DFT results

Crystal & Space group & Method & DOS within ~0.2 eV of E$_F$ [states/eV per atom] \\
\hline
LaPt2Ge2 & P4/nmm & DFT (PBEsol) & 0.541 \\